GdPdGa (space group P-62m, no. 189) was studied in MVS, where its magnetization M equals 2.46 Bohr magnetons per atom.
CuAgIrBr6 (space group R3, no. 146) (+2.4% (0001) biaxial strain) was studied in rVV10 (remark: doubtful: the smearing may have much effect on the result), where its magnetization M equals 0.10 Bohr magnetons per atom.
CsScMnCl6 (space group P312, no. 149) was studied in GGA-PBEsol, where its magnetization M equals 0.56 Bohr magnetons per atom.
MnPd5Si (space group P4/mmm) (+3.6% biaxial strain in the (001) plane, other dimensions held) was studied in TPSS, where its magnetization M equals 0.61 Bohr magnetons per atom.